{"compound": "CaNiGe", "space_group": "P4/nmm", "system": "r2SCAN structure", "method": "r2SCAN", "v_F (Fermi-surface average) [×10⁵ m/s]": 4.38}
{"compound": "antiperovskite La₃PbC", "system": "r2SCAN-relaxed structure", "method": "PBEsol", "v_F (Fermi-surface average) [×10⁵ m/s]": 4.07}
{"compound": "Zr₂Al₃", "space_group": "No. 43", "system": "structure optimized with r2SCAN, axes chosen so that b > a > c", "method": "LAK", "v_F (Fermi-surface average) [×10⁵ m/s]": 4.25}
{"compound": "face-centered cubic barium", "system": "r2SCAN-relaxed structure", "method": "LAK", "remark": "the lattice has imaginary phonons at 295 K in one or more functionals", "v_F (Fermi-surface average) [×10⁵ m/s]": 3.11}